First-principles data

PdPtBi2 (P-3m1, trigonal), (11-20) face; DFT (r2SCAN) (remark: on (11−20), with the saddle 0.04 eV below the gas); DFT-r2SCAN reaction barrier for H2S dissociation starting from the free molecule and clean surface: 0.00 eV
YPd2Ga (Pnma, orthorhombic), (101) face; DFT (r2SCAN) (remark: on (101), with the saddle 0.86 eV below the gas); DFT-r2SCAN reaction barrier for H2S dissociation starting from the free molecule and clean surface: 0.00 eV
Ni3Si4 (C2/m, monoclinic), (20-1) face; DFT (r2SCAN) (remark: on (20−1), with the saddle 0.11 eV below the gas); DFT-r2SCAN reaction barrier for H2S dissociation starting from the free molecule and clean surface: 0.00 eV
ordered NiGe0.25Si0.75 (P2_1/m, monoclinic), (012) face; DFT (r2SCAN) (remark: on (012), with the saddle 0.32 eV below the gas); DFT-r2SCAN reaction barrier for H2S dissociation starting from the free molecule and clean surface: 0.00 eV